Within WC, orthorhombic ordered Sr2Al2.5Ga0.5 in Amm2 (remark: doubtful: it includes the strain energy of another functional's geometry) is found to have an enthalpy of formation of -0.24 eV atom⁻¹.

Rh4CuAl5 in P4/mmm was studied in HSE06 (remark: doubtful: it includes the strain energy of another functional's geometry), where its enthalpy of formation equals -1.14 eV atom⁻¹.

cubic DyPtPb in F-43m was studied in MACE-MPA-0 (machine-learned potential) (remark: not the ground state), where its enthalpy of formation equals -0.85 eV atom⁻¹.

tetragonal Sc2AuIn in P4/mmm was studied in r²SCAN+SOC, where its enthalpy of formation equals -0.73 eV atom⁻¹.

monoclinic CdAsP in C2 was studied in PBEsol, where its enthalpy of formation equals -0.07 eV atom⁻¹.

Within MACE-MPA-0 (machine-learned potential), monoclinic K3CeSb2S8 in P21/c is found to have an enthalpy of formation of -0.90 eV atom⁻¹.

Within r²SCAN+rVV10, trigonal In2Ge2O5 in P-3m1 is found to have an enthalpy of formation of -1.21 eV atom⁻¹.

Within r²SCAN+rVV10, trigonal TiSnPtS6 in P-31c is found to have an enthalpy of formation of -0.82 eV atom⁻¹.

Within r²SCAN, tetragonal Ca2MgHg4Ga3 in P-4m2 is found to have an enthalpy of formation of -0.34 eV atom⁻¹.

tetragonal TiFePt2 in I4/mmm was studied in RPA@PBEsol (remark: doubtful: it includes the strain energy of another functional's geometry), where its enthalpy of formation equals -0.76 eV atom⁻¹.

rhombohedral ZnAl2SnO6 in R3 (R3 configuration, 23% heteroatomic pairs) was studied in PBEsol, where its enthalpy of formation equals -2.31 eV atom⁻¹.

trigonal ordered Mg0.5Zn0.5S in P3m1 was studied in r²SCAN, where its enthalpy of formation equals -1.31 eV atom⁻¹.